First-principles data

LaCrF₆ (space group Fm3̄m, cubic) by PBEsol+U -> maximum local spin moment 2.884 μ_B
Hf₅PtZn₄ (space group P4/mmm, tetragonal), Hg_Zn center (next to 8 Hf, 1 Pt and 5 Zn), substituted fraction x = 1/16 by PBEsol -> ΔE_sub 0.4 eV
MnNi2 (space group I41/amd), (001) surface, 16.2 Å film by LDA -> net magnetization 1.4 Bohr magnetons per atom
Sn₅SiN₈ (space group R3̄m, rhombohedral) by AM05 -> hole effective mass (harmonic mean over directions) 0.783 m0, E_mix (ref. Si₃N₄ and Sn₃N₄, both Fd3̄m) 85.02 meV per atom